First-principles data

reaction Al(C2H5)2(dmap)* → Al(C2H5)2* + dmap* on Al/Ni-terminated NiAl(110), dmap: 1-dimethylamino-2-propoxide
functional: RPBE//rev-vdW-DF2
apparent activation barrier, referenced to the gas-phase reactant: 0.81 eV

the reaction RhCl(CO)2* → RhCl(CO)* + CO* on Rh(111) precovered with 9.9 Si per nm², 1.01 nm² cell
functional: RPBE//rev-vdW-DF2
apparent activation barrier, referenced to the gas-phase reactant: -1.60 eV
change in apparent activation energy relative to the clean surface, both measured from the gas phase: 0.06 eV

reaction N2H4* → 2 NH2* on Ir(111) precovered with 1.9 (MeCp) per nm², 1.61 nm² surface supercell
functional: optB88-vdW//rev-vdW-DF2
remark: the same calculation in rev-vdW-DF2 missed its lab check on clean surfaces' barriers; any barrier to entering the layer is left out
apparent activation barrier, referenced to the gas-phase reactant: -0.94 eV

reaction Mo((CH3)3CN)2(N(CH3)2)2* → Mo((CH3)3CN)(N(CH3)2)2* + (CH3)3CN* on Mo(110) precovered with 9.1 NH per nm², 1.75 nm² surface supercell
functional: RPBE//rev-vdW-DF2
remark: the layer rearranges into a higher form than its reference, and a lower one may exist
apparent activation barrier, referenced to the gas-phase reactant: 5.44 eV

reaction Ru(acac)2(CO)2* → Ru(CH3C(O)CHC(CH2)O)(acac)(CO)2* + H* on Ru(0001) precovered with 12.6 Si per nm², 1.59 nm² cell, acac: acetylacetonate
functional: rev-vdW-DF2
remark: this method missed its lab check on clean surfaces' barriers; the layer has a lower arrangement that the search missed; the barrier may be far too high, as the path may not begin at the reactant's lowest pose; the surface itself rearranges; the layer rearranges into a lower form than its reference; the search may have missed a lower arrangement of the layer; only an estimate, as no saddle converged
apparent activation barrier, referenced to the gas-phase reactant: -0.09 eV

TiCl4* → TiCl3* + Cl* on Si-terminated C54-TiSi2(111) with 17.6 Ti/nm² preadsorbed, 1.36 nm² surface supercell
functional: rev-vdW-DF2
remark: this method missed its lab check on clean surfaces' barriers; the program warned about an electronic state
apparent activation barrier, referenced to the gas-phase reactant: -5.72 eV
change in apparent activation energy relative to the clean surface, both measured from the gas phase: -5.20 eV

reaction HF* → F* + H* on Si-terminated tetragonal MoSi2(112) precovered with 14.5 F per nm², 1.24 nm² surface supercell
functional: rev-vdW-DF2
remark: this method missed its lab check on clean surfaces' barriers; the layer has a lower arrangement that the search missed; the surface itself rearranges; the layer rearranges into a higher form than its reference, and a lower one may exist; may include a further rebuilding of the surface
apparent activation barrier, referenced to the gas-phase reactant: 0.64 eV
change in apparent activation energy relative to the clean surface, both measured from the gas phase: 0.56 eV

SiFI3* → SiI3* + F* on the Si-terminated CoSi2(111) surface
functional: RPBE//rev-vdW-DF2
remark: a lower path, on which other bonds change too, may exist; only an estimate, as no saddle converged; further bonds break past the saddle
apparent activation barrier, referenced to the gas-phase reactant: 1.69 eV

reaction RuCp2* → Ru(cyclo[CCHCHCHCH])(Cp)* + H* on Al-terminated RuAl(100) precovered with 22.3 Ru per nm², 1.61 nm² surface supercell
functional: r2SCAN+rVV10//rev-vdW-DF2
remark: the same calculation in rev-vdW-DF2 missed its lab check on clean surfaces' barriers; the barrier may be far too high, as the path may not begin at the reactant's lowest pose; the program warned about an electronic state; the search may have missed a lower arrangement of the layer
apparent activation barrier, referenced to the gas-phase reactant: -4.44 eV

the reaction Al(iPr-amd)(C2H5)2* → Al(iPr-amd)(C2H5)* + C2H5* on Al-terminated θ-CuAl2(001), iPr-amd: N,N'-diisopropylacetamidinate
functional: RPBE//rev-vdW-DF2
apparent activation barrier, referenced to the gas-phase reactant: 2.17 eV

Ni(111): BH2OC(CH3)(CHC(CH3)(O))* -> BHOC(CH3)(CHC(CH3)(O))* + H*
functional: RPBE//rev-vdW-DF2
apparent activation barrier, referenced to the gas-phase reactant: 0.75 eV